Calculated properties

## Rh$_9$Nb$_2$Ti (P4/mmm, No. 123)
r²SCAN results
elastic stiffness constant C$_{11}$: 418 GPa
elastic stiffness constant C$_{12}$: 190 GPa
elastic stiffness constant C$_{13}$: 191 GPa
elastic stiffness constant C$_{33}$: 417 GPa
elastic stiffness constant C$_{44}$: 190 GPa
elastic stiffness constant C$_{66}$: 191 GPa

## La3Pd4Pt2Si6 (P4mm)
r²SCAN results
cell volume per atom: 18.3 A^3/atom

## UBa$_2$Na$_3$O$_6$ (C2/m, No. 12)
r²SCAN+U results
U magnetic moment: 0.90 μ_B

## BiGaBa$_2$O (P2$_1$/m, No. 11)
r²SCAN+rVV10 results
m$_h$* (∥ b): 0.27 m_0
m*$_h$ (24° off [101]): 0.50 m_0
m*$_h$ (2° off [10−1]): 2.1 m_0

## AlLaGe$_2$ (Cmcm, No. 63)
r²SCAN results
width of the hyperbolic region: 0.18 eV
mean ε2 over 800–2500 nm (interband only, no Drude term): 29

## Y$_2$NdK$_3$Se$_6$ (C2/m, No. 12)
r²SCAN+rVV10 results
effective mass of electrons: 0.54 m_0

## NaAuUSe3 (Cmcm)
r²SCAN+rVV10 results
EFG V$_{zz}$ (Na): -0.186 ×10²¹ V/m²
Na quadrupolar asymmetry parameter η$_Q$: 0.83
magnitude of the Na quadrupole coupling constant: 0.468 MHz
highest Na NQR frequency: 0.259 MHz

## ZrTh$_3$Sr$_4$N$_8$ (R-3m, No. 166)
r²SCAN results
effective hole mass parallel to the ab plane: 0.58 m_0
m$_h$* (∥ c): 1.2 m_0

## In$_2$LaCa$_3$ (Pmc2$_1$, No. 26)
r²SCAN results
unscreened free-electron (Drude) plasma energy: 1.76 eV
minimum Drude plasma frequency over polarization directions: 1.62 eV
position of the lowest plasmon resonance: 10.92 eV
negative of the ratio of the real to the imaginary part of the permittivity at 633 nm: 0.37
opaque-surface solar absorptance α$_{sol}$: 44 %
daylight transmission at 10 nm thickness: 34 %

## rubidium silver iridium fluoride RbAgIrF6 (C2)
r²SCAN results
E$_{hull}$: 27 meV/atom
atomisation energy per atom: 3.71 eV atom⁻¹
mass density: 4.78 g/cc
ΔH$_f$ (incl. SOC): -1.957 eV atom⁻¹

## Br6 I1 Np1 (C2/m)
r²SCAN+rVV10 results
formation energy per atom: -0.96 eV atom⁻¹

## AlNiFeZr (F-43m, No. 216)
r²SCAN results
partial DOS of Zr 4d states at E$_F$ per eV and Zr atom: 0.42
partial DOS of Fe 3d states at E$_F$ per eV and Fe atom: 0.83
partial DOS of Ni 3d states at E$_F$ per eV and Ni atom: 0.44
partial DOS of Al 3p states at E$_F$ per eV and Al atom: 0.27